Computed values

With r2SCAN meta-GGA, we obtain for a Zn atom (bonded to 4 O; 2.96 Å from the defect) at an O vacancy (charge +2; the missing O was bonded to 1 In and 2 Ga; nearest metals Ga at 2.2 Å, In at 2.2 Å, Ga at 2.8 Å, Zn at 3.0 Å and In at 3.1 Å) in amorphous In-Ga-Zn oxide (In:Ga:Zn = 2:3:1) (remark: such values missed their lab check; a learned potential made the glass) a quadrupole coupling C_Q of ⁶⁷Zn of -11.1 MHz and a field-gradient asymmetry η of 0.61.

With r2SCAN with semicore states, we obtain for an In atom (bonded to 6 O at 2.10 to 2.30 Å) in amorphous In-Zn oxide (In:Zn = 1:5) (defect-free, quenched sample 3) (remark: such values missed their lab check, which had only other elements; a learned potential made the glass) a quadrupole coupling C_Q of ¹¹⁵In of 124 MHz.

With optB88-vdW//rev-vdW-DF2, we obtain for the bond-breaking step CH3OH* → CH3* + OH* on Mo(110) with a pre-adsorbed (EtCp) layer of 2.3 nm⁻² (in-plane cell area 1.75 nm²) (remark: the same calculation in rev-vdW-DF2 missed its lab check on clean surfaces' barriers) an activation barrier from the adsorbed reactant of 1.03 eV, a reverse activation barrier from the separately adsorbed products of 2.85 eV and an energy of the transition state relative to the gas-phase reactant of 0.47 eV.

Calculations on the etch step (*Si)2(*SiH)Si• + HBr(g) → (*Si)2(*SiH)SiBr + H(g) (the dangling bond taking Br from HBr) on (2×1) Si(100) with one hydrogen atom chemisorbed on each atom of the surface dimers (simulation cell of 1.18 nm²) with r2SCAN+rVV10 (remark: its k-points omit Γ, so the gap may be too wide) yield a highest occupied level of the slab (before the step, relative to vacuum) of -5.10 eV, a lowest unoccupied level of the slab (before the step, relative to vacuum) of -3.97 eV and a highest occupied level of the slab (after the step, with any gaseous product gone, relative to vacuum) of -5.46 eV.

Calculations on the intermediate in the aqueous cleavage of the Ti-O bond of Ti(OH)3-OTi(OH)3 (a cluster model of TiO2) by NH2OH (by its O) (3 further explicit waters, etchant at 1 mol/L, a path on which the metal first binds the new group; at this point: with the bond whole and a new group other than water on the metal) with B3LYP-D4/C-PCM yield a Ti-O distance (bond to the leaving group) of 1.785 Å.

With r2SCAN+rVV10, we obtain for an ordinary near-interfacial Si–Si bond in a SiO2-on-Si0.5Ge0.5(001) stack (Si0.5Ge0.5 strained to a∥ = a_Si) (1.6 Å into the Si0.5Ge0.5 from interface 1, total charge 0, reaction: Si-Si + HCl → Si-Cl + H-Si) (remark: one path at one site in one model; not checked against measurements) an energy of the initial state relative to the neutral site alone and HCl in the gas of 0.21 eV and an energy of the final state relative to the neutral site alone and HCl in the gas of 0.72 eV.

Calculations on the Co-decorated (21-31) twin boundary of hcp-Ru (dopant on Ru site, 3.21 dopant atoms/nm²) with DFT-LDA (remark: the functionals differ on the solute's moment) yield a magnetic moment of the Co solute of 0.00 μB.

With r2SCAN+rVV10, we obtain for the reaction Se-Se + H2 → Se-H + H-Se of one molecule with one Se-Se bond in As2Se3 in non-crystalline form (at one 2.37 Å bond picked as typical, with the attacked Se bonded to 1 Se and 1 As, and the leaving Se to 1 Se and 1 As at an angle of 101° to the bond, at the transition state) (remark: a learned potential made the glass; other bonds change too) a Bader charge of the attacked Se of -0.39 e, a Bader charge of the leaving Se of -0.10 e, a Bader charge of the molecule's attacking H of 0.07 e and a Bader charge of the transferred H of -0.09 e.

Calculations on a C₃-back-bonded Si dangling bond near the polar-face interfaces of nitrided SiO2 with 4H-SiC (0.7 Å into the 4H-SiC from interface 1, the Si face, (0001), of 4H-SiC against nitrided SiO2, total charge 0, reaction: Si-H + HCl → Si-Cl + H2) with r2SCAN+rVV10 (remark: one path at one site in one model; the products have a lower arrangement; not checked against measurements) yield a reverse barrier of 1.18 eV and a reaction energy (final less initial state) of -0.10 eV.

Calculations on an O atom (bonded to 4 In at 2.05 to 2.20 Å) in amorphous In-Ga-Zn oxide (In:Ga:Zn = 2:1:2) (defect-free, quenched sample 7) with r2SCAN with semicore states (remark: such values missed their lab check; a learned potential made the glass) yield a quadrupole coupling C_Q of ¹⁷O of -2.29 MHz.

With r2SCAN meta-GGA, we obtain for Au on In's site in zinc-blende InP (F-43m) (in its lowest form at each charge) a relaxation volume (charge -1, Fermi level at the valence band top) of -8.5 Å³, a relaxation volume (charge -1, Fermi level at the conduction band bottom) of -22.2 Å³, a slope of the formation energy with tensile biaxial strain in the (001) plane (charge -1, Fermi level at the valence band top, minimum over orientations) of -32 meV/%, a slope of the formation energy with tensile biaxial strain in the (001) plane (charge -1, Fermi level at the valence band top, maximum over orientations) of 66 meV/%, a slope of the formation energy with tensile strain under uniaxial stress along [110] (charge -1, Fermi level at the valence band top, minimum over orientations) of -16 meV/% and a slope of the formation energy with tensile strain under uniaxial stress along [110] (charge -1, Fermi level at the valence band top, maximum over orientations) of 33 meV/%.

With PBEsol ΔSCF on r2SCAN+rVV10 geometries, we obtain for a C atom (in C4F5; bonded to 2 C, and to O of the surface) of reacted hexafluorobutadiene (split into C4F5 (on Hf and O) and F (on Hf)) on fluorinated monoclinic HfO2(001), with 7.6 bridging F per nm² (coverage 0.95 per nm²) (remark: not checked against measurements; one of several forms of this termination; the surface is metastable, as it has a lower form; other products may be lower) a core-level C 1s binding-energy shift (relative to C bonded to 2 C and F in gaseous C4F6) of -1.43 eV.

Calculations on the reaction Sc(acac)3* → Sc(acac)2* + acac* on Al/Sc-terminated Al3Sc(111) precovered with 10.3 Sc per nm² (2.03 nm² cell, acac: acetylacetonate) with RPBE//rev-vdW-DF2 (remark: the saddle has no imaginary mode on a rigid slab) yield an energy of the transition state relative to the gas-phase reactant of -5.80 eV.

With r2SCAN meta-GGA, we obtain for TiSi2 (Fddd) (C54 structure, axes b < a < c, in uniaxial strain normal to (010), lateral lattice held) (remark: past the first instability in r2SCAN) a stiffness of the softest long-wavelength acoustic wave (at 18% tensile strain) of 15.5 GPa.

With BEEF-vdW on rev-vdW-DF2 geometries, we obtain for an ordered monolayer of the phosphonic acid C6H7O3P (R-PO(OH)2 → RPO3* + H2, R = phenyl) on bare Au(111) (3.43 molecules per nm², 1 per cell) (remark: not checked against measurements; without the herringbone reconstruction) a reaction energy per molecule (from the uncoated surface and the gas, negative if favourable) of 1.35 eV and a work function of the uncoated surface of 5.37 eV.

With r2SCAN meta-GGA, we obtain for an O atom (bonded to 3 In and 1 Ga; to 3 In without the defect; 3.54 Å from the defect) at interstitial H (charge -1; as H on metal; nearest metals In at 1.8 Å, In at 3.1 Å, In at 3.4 Å, In at 3.5 Å and In at 3.5 Å) in amorphous In-Ga-Zn oxide (In:Ga:Zn = 4:1:1) (remark: such values missed their lab check; a learned potential made the glass; usually not the lowest form at this charge) a quadrupole coupling C_Q of ¹⁷O of 2.68 MHz and a field-gradient asymmetry η of 0.58.